Calculations on Al on a lattice site paired with B on a lattice site in diamond (carbon) (lowest-energy configuration for each charge state) with HSE06 yield a Fermi level above EV at which the stable charge state changes between +1 and 0, for a hydrostatic volume change of -1.5% of 0.038 eV, a Fermi level above EV at which the stable charge state changes between +1 and 0, for a hydrostatic volume change of +1.5% of 0.014 eV and a charge transition level ε(+1/0) relative to the VBM at -2% biaxial strain in the (001) plane, most favorable defect orientation of 0.025 eV.

Calculations on Ni on the Al site in alpha-aluminium oxide (#167) (lowest-energy configuration for each charge state) with HSE06 (remark: the supercell may bias an open shell's anisotropy; not checked against measurements) yield a Fermi level above EV at which the stable charge state changes between 0 and -1, for a hydrostatic volume change of -1.5% of 2.287 eV, a Fermi level above EV at which the stable charge state changes between 0 and -1, for a hydrostatic volume change of +1.5% of 2.121 eV, a defect level E(0/-1) − Ev, (001) biaxial strain of -2% of 2.326 eV, a defect level E(0/-1) − Ev, (001) biaxial strain of +2% of 1.867 eV, a Fermi level above EV at which the stable charge state changes between 0 and -1, for the lowest-energy defect orientation at -1% strain under uniaxial stress along [100] of 2.250 eV and a Fermi level above EV at which the stable charge state changes between 0 and -1, for the lowest-energy defect orientation at +1% strain under uniaxial stress along [100] of 2.173 eV.

Calculations on Si on the B site paired with a H interstitial in zinc-blende boron nitride (lowest-energy configuration for each charge state) with HSE06 (remark: the pair may not be bound; not checked against measurements) yield a Fermi level above EV at which the stable charge state changes between +2 and 0, for a hydrostatic volume change of -1.5% of 2.413 eV, a Fermi level above EV at which the stable charge state changes between +2 and 0, for a hydrostatic volume change of +1.5% of 2.486 eV, a charge transition level ε(+2/0) relative to the VBM at -2% biaxial strain in the (001) plane, most favorable defect orientation of 2.309 eV, a charge transition level ε(+2/0) relative to the VBM at +2% biaxial strain in the (001) plane, most favorable defect orientation of 2.376 eV, a Fermi level above EV at which the stable charge state changes between +2 and 0, for the lowest-energy defect orientation at -1% strain under uniaxial stress along [110] of 2.395 eV and a Fermi level above EV at which the stable charge state changes between +2 and 0, for the lowest-energy defect orientation at +1% strain under uniaxial stress along [110] of 2.452 eV.

With HSE06, we obtain for As on the O site in monoclinic zirconium oxide (#14) (lowest-energy configuration for each charge state) (remark: not checked against measurements) a Fermi level above EV at which the stable charge state changes between +1 and -1, for a hydrostatic volume change of -1.5% of 3.529 eV, a Fermi level above EV at which the stable charge state changes between +1 and -1, for a hydrostatic volume change of +1.5% of 3.654 eV, a defect level E(+1/-1) − Ev, (001) biaxial strain of -2% of 3.812 eV, a defect level E(+1/-1) − Ev, (001) biaxial strain of +2% of 3.450 eV, a CTL (+1/-1) referenced to the valence band edge at -1% strain, uniaxial loading along [100] of 3.551 eV and a CTL (+1/-1) referenced to the valence band edge at +1% strain, uniaxial loading along [100] of 3.631 eV.

With HSE06, we obtain for B on the Al site paired with a N self-interstitial in w-aluminium nitride (lowest-energy configuration for each charge state) (remark: not checked against measurements) a Fermi level above EV at which the stable charge state changes between 0 and -1, for a hydrostatic volume change of -1.5% of 2.729 eV, a Fermi level above EV at which the stable charge state changes between 0 and -1, for a hydrostatic volume change of +1.5% of 2.714 eV, a defect level E(0/-1) − Ev, (001) biaxial strain of -2% of 2.836 eV, a defect level E(0/-1) − Ev, (001) biaxial strain of +2% of 2.560 eV, a Fermi level above EV at which the stable charge state changes between 0 and -1, for the lowest-energy defect orientation at -1% strain under uniaxial stress along [100] of 2.755 eV and a Fermi level above EV at which the stable charge state changes between 0 and -1, for the lowest-energy defect orientation at +1% strain under uniaxial stress along [100] of 2.688 eV.

Calculations on Ca on the Si site in 4H-carborundum (#186) (lowest-energy configuration for each charge state) with HSE06 (remark: not checked against measurements) yield a Fermi level above EV at which the stable charge state changes between -1 and -2, for a hydrostatic volume change of -1.5% of 1.601 eV, a Fermi level above EV at which the stable charge state changes between -1 and -2, for a hydrostatic volume change of +1.5% of 1.556 eV, a defect level E(-1/-2) − Ev, (001) biaxial strain of -2% of 1.568 eV, a defect level E(-1/-2) − Ev, (001) biaxial strain of +2% of 1.408 eV, a Fermi level above EV at which the stable charge state changes between -1 and -2, for the lowest-energy defect orientation at -1% strain under uniaxial stress along [100] of 1.528 eV and a Fermi level above EV at which the stable charge state changes between -1 and -2, for the lowest-energy defect orientation at +1% strain under uniaxial stress along [100] of 1.530 eV.

Calculations on interstitial Ga in beta-Ga2O3 (C2/m) (in its lowest form at each charge) with HSE06 (remark: not checked against measurements) yield a Fermi level above EV at which the stable charge state changes between +3 and +1, for a hydrostatic volume change of -1.5% of 3.591 eV, a Fermi level above EV at which the stable charge state changes between +3 and +1, for a hydrostatic volume change of +1.5% of 3.546 eV, a defect level E(+3/+1) − Ev, (001) biaxial strain of +2% of 3.400 eV, a CTL (+3/+1) referenced to the valence band edge at -1% strain, uniaxial loading along [100] of 3.584 eV and a CTL (+3/+1) referenced to the valence band edge at +1% strain, uniaxial loading along [100] of 3.551 eV.

Calculations on Ni on the Hf site in monoclinic hafnium dioxide (#14) (lowest-energy configuration for each charge state) with HSE06 (remark: the spin is unsure; the supercell may bias an open shell's anisotropy; not checked against measurements) yield a Fermi level above EV at which the stable charge state changes between -1 and -2, for a hydrostatic volume change of -1.5% of 1.516 eV, a Fermi level above EV at which the stable charge state changes between -1 and -2, for a hydrostatic volume change of +1.5% of 1.363 eV, a defect level E(-1/-2) − Ev, (001) biaxial strain of -2% of 1.740 eV, a defect level E(-1/-2) − Ev, (001) biaxial strain of +2% of 1.252 eV, a CTL (-1/-2) referenced to the valence band edge at -1% strain, uniaxial loading along [100] of 1.502 eV and a CTL (-1/-2) referenced to the valence band edge at +1% strain, uniaxial loading along [100] of 1.368 eV.

With HSE06, we obtain for Pb on the Si site in β-trisilicon tetranitride (lowest-energy configuration for each charge state) (remark: not checked against measurements) a Fermi level above EV at which the stable charge state changes between 0 and -2, for a hydrostatic volume change of -1.5% of 3.172 eV, a Fermi level above EV at which the stable charge state changes between 0 and -2, for a hydrostatic volume change of +1.5% of 3.238 eV, a defect level E(0/-2) − Ev, (001) biaxial strain of -2% of 3.232 eV, a defect level E(0/-2) − Ev, (001) biaxial strain of +2% of 3.130 eV, a Fermi level above EV at which the stable charge state changes between 0 and -2, for the lowest-energy defect orientation at -1% strain under uniaxial stress along [100] of 3.157 eV and a Fermi level above EV at which the stable charge state changes between 0 and -2, for the lowest-energy defect orientation at +1% strain under uniaxial stress along [100] of 3.135 eV.

Calculations on a F self-interstitial in alpha-calcium difluoride (lowest-energy configuration for each charge state) with HSE06 (remark: the supercell may bias an open shell's anisotropy; not checked against measurements) yield a Fermi level above EV at which the stable charge state changes between 0 and -1, for a hydrostatic volume change of -1.5% of 1.990 eV, a Fermi level above EV at which the stable charge state changes between 0 and -1, for a hydrostatic volume change of +1.5% of 1.958 eV, a charge transition level ε(0/-1) relative to the VBM at -2% biaxial strain in the (001) plane, most favorable defect orientation of 1.932 eV, a charge transition level ε(0/-1) relative to the VBM at +2% biaxial strain in the (001) plane, most favorable defect orientation of 1.826 eV, a Fermi level above EV at which the stable charge state changes between 0 and -1, for the lowest-energy defect orientation at -1% strain under uniaxial stress along [110] of 1.986 eV and a Fermi level above EV at which the stable charge state changes between 0 and -1, for the lowest-energy defect orientation at +1% strain under uniaxial stress along [110] of 1.969 eV.

Calculations on a magnesium–oxygen divacancy in rock-salt magnesia (lowest-energy configuration for each charge state) with HSE06 (remark: the supercell may bias an open shell's anisotropy; not checked against measurements) yield a Fermi level above EV at which the stable charge state changes between 0 and -1, for a hydrostatic volume change of -1.5% of 3.791 eV, a Fermi level above EV at which the stable charge state changes between 0 and -1, for a hydrostatic volume change of +1.5% of 3.810 eV, a charge transition level ε(0/-1) relative to the VBM at -2% biaxial strain in the (001) plane, most favorable defect orientation of 3.758 eV, a charge transition level ε(0/-1) relative to the VBM at +2% biaxial strain in the (001) plane, most favorable defect orientation of 3.839 eV, a Fermi level above EV at which the stable charge state changes between 0 and -1, for the lowest-energy defect orientation at -1% strain under uniaxial stress along [110] of 3.772 eV and a Fermi level above EV at which the stable charge state changes between 0 and -1, for the lowest-energy defect orientation at +1% strain under uniaxial stress along [110] of 3.773 eV.

With HSE06, we obtain for B on the Si site paired with a vacancy on the O sublattice in α-quartz silicon dioxide (lowest-energy configuration for each charge state) (remark: the supercell may bias an open shell's anisotropy; its two charges lie on unlike sites or axes; not checked against measurements) a Fermi level above EV at which the stable charge state changes between +1 and 0, for a hydrostatic volume change of -1.5% of 4.703 eV, a Fermi level above EV at which the stable charge state changes between +1 and 0, for a hydrostatic volume change of +1.5% of 4.681 eV, a defect level E(+1/0) − Ev, (001) biaxial strain of -2% of 4.679 eV, a defect level E(+1/0) − Ev, (001) biaxial strain of +2% of 4.662 eV, a Fermi level above EV at which the stable charge state changes between +1 and 0, for the lowest-energy defect orientation at -1% strain under uniaxial stress along [100] of 4.727 eV and a Fermi level above EV at which the stable charge state changes between +1 and 0, for the lowest-energy defect orientation at +1% strain under uniaxial stress along [100] of 4.693 eV.

With HSE06, we obtain for W on the In site paired with antisite Zn on the Ga sublattice in InGaZnO4 (indium gallium zinc oxide) (#10) (cation-ordered structure, lowest-energy configuration for each charge state) (remark: the supercell may bias an open shell's anisotropy; its two charges lie on unlike sites or axes; not checked against measurements) a Fermi level above EV at which the stable charge state changes between +1 and 0, for a hydrostatic volume change of -1.5% of 2.888 eV, a defect level E(+1/0) − Ev, (001) biaxial strain of -2% of 3.107 eV, a CTL (+1/0) referenced to the valence band edge at -1% strain, uniaxial loading along [100] of 2.960 eV and a CTL (+1/0) referenced to the valence band edge at +1% strain, uniaxial loading along [100] of 2.936 eV.

Calculations on N on O's site next to interstitial H in wurtzite ZnO (P63mc) (in its lowest form at each charge) with HSE06 (remark: not checked against measurements) yield a Fermi level above EV at which the stable charge state changes between +1 and 0, for a hydrostatic volume change of -1.5% of 0.262 eV, a Fermi level above EV at which the stable charge state changes between +1 and 0, for a hydrostatic volume change of +1.5% of 0.428 eV, a defect level E(+1/0) − Ev, (001) biaxial strain of -2% of 0.162 eV, a defect level E(+1/0) − Ev, (001) biaxial strain of +2% of 0.566 eV, a Fermi level above EV at which the stable charge state changes between +1 and 0, for the lowest-energy defect orientation at -1% strain under uniaxial stress along [100] of 0.295 eV and a Fermi level above EV at which the stable charge state changes between +1 and 0, for the lowest-energy defect orientation at +1% strain under uniaxial stress along [100] of 0.342 eV.

Calculations on a vacancy on the Zr sublattice in ordered Hf0.5Zr0.5O2 (#7) (alloy with ordered site occupancies, energetically preferred defect structure taken separately for each charge) with HSE06 (remark: not checked against measurements) yield a Fermi level above EV at which the stable charge state changes between -2 and -4, for a hydrostatic volume change of -1.5% of 2.026 eV, a Fermi level above EV at which the stable charge state changes between -2 and -4, for a hydrostatic volume change of +1.5% of 1.934 eV, a defect level E(-2/-4) − Ev, (001) biaxial strain of -2% of 2.123 eV, a defect level E(-2/-4) − Ev, (001) biaxial strain of +2% of 1.849 eV, a CTL (-2/-4) referenced to the valence band edge at -1% strain, uniaxial loading along [100] of 2.003 eV and a CTL (-2/-4) referenced to the valence band edge at +1% strain, uniaxial loading along [100] of 1.954 eV.

With HSE06, we obtain for antisite As on the Al sublattice in cubic aluminium arsenide (lowest-energy configuration for each charge state) (remark: not checked against measurements) a Fermi level above EV at which the stable charge state changes between +2 and +1, for a hydrostatic volume change of -1.5% of 0.697 eV, a Fermi level above EV at which the stable charge state changes between +2 and +1, for a hydrostatic volume change of +1.5% of 0.655 eV, a defect level E(+2/+1) − Ev, (001) biaxial strain of -2% of 0.625 eV, a defect level E(+2/+1) − Ev, (001) biaxial strain of +2% of 0.517 eV, a CTL (+2/+1) referenced to the valence band edge at -1% strain, uniaxial loading along [110] of 0.619 eV and a CTL (+2/+1) referenced to the valence band edge at +1% strain, uniaxial loading along [110] of 0.635 eV.

With HSE06, we obtain for a Ge self-interstitial in zinc-blende Si0.5Ge0.5 (alloy with ordered site occupancies, energetically preferred defect structure taken separately for each charge) (remark: the same atoms are lower as another defect; not checked against measurements) a Fermi level above EV at which the stable charge state changes between +2 and 0, for a hydrostatic volume change of -1.5% of 0.462 eV, a Fermi level above EV at which the stable charge state changes between +2 and 0, for a hydrostatic volume change of +1.5% of 0.479 eV, a charge transition level ε(+2/0) relative to the VBM at -2% biaxial strain in the (001) plane, most favorable defect orientation of 0.337 eV, a charge transition level ε(+2/0) relative to the VBM at +2% biaxial strain in the (001) plane, most favorable defect orientation of 0.278 eV, a Fermi level above EV at which the stable charge state changes between +2 and 0, for the lowest-energy defect orientation at -1% strain under uniaxial stress along [110] of 0.378 eV and a Fermi level above EV at which the stable charge state changes between +2 and 0, for the lowest-energy defect orientation at +1% strain under uniaxial stress along [110] of 0.401 eV.

With HSE06, we obtain for a W interstitial in ZB gallium(III) arsenide (lowest-energy configuration for each charge state) a Fermi level above EV at which the stable charge state changes between +2 and +1, for a hydrostatic volume change of -1.5% of 0.446 eV, a Fermi level above EV at which the stable charge state changes between +2 and +1, for a hydrostatic volume change of +1.5% of 0.495 eV, a charge transition level ε(+2/+1) relative to the VBM at -2% biaxial strain in the (001) plane, most favorable defect orientation of 0.366 eV, a charge transition level ε(+2/+1) relative to the VBM at +2% biaxial strain in the (001) plane, most favorable defect orientation of 0.389 eV, a Fermi level above EV at which the stable charge state changes between +2 and +1, for the lowest-energy defect orientation at -1% strain under uniaxial stress along [110] of 0.403 eV and a Fermi level above EV at which the stable charge state changes between +2 and +1, for the lowest-energy defect orientation at +1% strain under uniaxial stress along [110] of 0.442 eV.

Calculations on a vacancy on the In sublattice paired with a H interstitial in CuAu-I ordered In0.5Ga0.5As (#115) (alloy with ordered site occupancies, energetically preferred defect structure taken separately for each charge) with HSE06 (remark: not checked against measurements) yield a Fermi level above EV at which the stable charge state changes between -1 and -2, for a hydrostatic volume change of -1.5% of 0.441 eV, a Fermi level above EV at which the stable charge state changes between -1 and -2, for a hydrostatic volume change of +1.5% of 0.437 eV, a defect level E(-1/-2) − Ev, (001) biaxial strain of -2% of 0.472 eV, a defect level E(-1/-2) − Ev, (001) biaxial strain of +2% of 0.394 eV, a thermodynamic transition level (-1/-2) relative to the valence band maximum, uniaxial stress along [100] (tetragonal axes) giving -1% strain, energetically preferred orientation of 0.432 eV and a thermodynamic transition level (-1/-2) relative to the valence band maximum, uniaxial stress along [100] (tetragonal axes) giving +1% strain, energetically preferred orientation of 0.421 eV.

Calculations on Sn on a lattice site paired with a N interstitial in diamond cubic elemental silicon (lowest-energy configuration for each charge state) with HSE06 yield a Fermi level above EV at which the stable charge state changes between +1 and 0, for a hydrostatic volume change of -1.5% of 0.611 eV, a Fermi level above EV at which the stable charge state changes between +1 and 0, for a hydrostatic volume change of +1.5% of 0.628 eV, a charge transition level ε(+1/0) relative to the VBM at -2% biaxial strain in the (001) plane, most favorable defect orientation of 0.495 eV, a charge transition level ε(+1/0) relative to the VBM at +2% biaxial strain in the (001) plane, most favorable defect orientation of 0.457 eV, a Fermi level above EV at which the stable charge state changes between +1 and 0, for the lowest-energy defect orientation at -1% strain under uniaxial stress along [110] of 0.552 eV and a Fermi level above EV at which the stable charge state changes between +1 and 0, for the lowest-energy defect orientation at +1% strain under uniaxial stress along [110] of 0.605 eV.

Calculations on C on the N site in Si2N2O (disilicon dinitride oxide) (#36) (lowest-energy configuration for each charge state) with HSE06 (remark: the supercell may bias an open shell's anisotropy; not checked against measurements) yield a Fermi level above EV at which the stable charge state changes between 0 and -1, for a hydrostatic volume change of -1.5% of 2.693 eV, a Fermi level above EV at which the stable charge state changes between 0 and -1, for a hydrostatic volume change of +1.5% of 2.640 eV, a defect level E(0/-1) − Ev, (001) biaxial strain of -2% of 2.783 eV, a defect level E(0/-1) − Ev, (001) biaxial strain of +2% of 2.610 eV, a CTL (0/-1) referenced to the valence band edge at -1% strain, uniaxial loading along [100] of 2.688 eV and a CTL (0/-1) referenced to the valence band edge at +1% strain, uniaxial loading along [100] of 2.637 eV.

Calculations on C on the O site paired with a H interstitial in cubic indium sesquioxide (lowest-energy configuration for each charge state) with HSE06 (remark: not checked against measurements) yield a Fermi level above EV at which the stable charge state changes between +1 and -1, for a hydrostatic volume change of -1.5% of 2.453 eV, a Fermi level above EV at which the stable charge state changes between +1 and -1, for a hydrostatic volume change of +1.5% of 2.474 eV, a charge transition level ε(+1/-1) relative to the VBM at -2% biaxial strain in the (001) plane, most favorable defect orientation of 2.589 eV, a Fermi level above EV at which the stable charge state changes between +1 and -1, for the lowest-energy defect orientation at -1% strain under uniaxial stress along [110] of 2.489 eV and a Fermi level above EV at which the stable charge state changes between +1 and -1, for the lowest-energy defect orientation at +1% strain under uniaxial stress along [110] of 2.503 eV.

With HSE06, we obtain for F on the O site paired with F on the O site in cubic yttrium(III) oxide (lowest-energy configuration for each charge state) (remark: the supercell may bias an open shell's anisotropy; not checked against measurements) a Fermi level above EV at which the stable charge state changes between 0 and -1, for a hydrostatic volume change of -1.5% of 5.315 eV, a Fermi level above EV at which the stable charge state changes between 0 and -1, for a hydrostatic volume change of +1.5% of 5.182 eV, a charge transition level ε(0/-1) relative to the VBM at -2% biaxial strain in the (001) plane, most favorable defect orientation of 5.292 eV, a charge transition level ε(0/-1) relative to the VBM at +2% biaxial strain in the (001) plane, most favorable defect orientation of 5.121 eV, a Fermi level above EV at which the stable charge state changes between 0 and -1, for the lowest-energy defect orientation at -1% strain under uniaxial stress along [110] of 5.253 eV and a Fermi level above EV at which the stable charge state changes between 0 and -1, for the lowest-energy defect orientation at +1% strain under uniaxial stress along [110] of 5.221 eV.

Calculations on Ni on Ti's site in anatase TiO2 (I41/amd) (in its lowest form at each charge) with HSE06 (remark: the supercell may bias an open shell's anisotropy; not checked against measurements) yield a Fermi level above EV at which the stable charge state changes between -1 and -2, for a hydrostatic volume change of -1.5% of 1.694 eV, a defect level E(-1/-2) − Ev, (001) biaxial strain of -2% of 1.730 eV and a CTL (-1/-2) referenced to the valence band edge at -1% strain, uniaxial loading along [100] of 1.646 eV.